Task: estimate the DFT (LDA) result for gallium incorporated on the tin sublattice (site 3 of 3) in monoclinic Sn4S4Se3Te (space group Cm) (sublattice concentration 1/8).
Answer: substitution energy 0.18 eV

Task: estimate the DFT-PBEsol result for the (100) tetragonal InAu2Tm2 surface (space group P4/mbm) (3.9-Å-thick slab).
Answer: surface energy σ 1.08 J/m²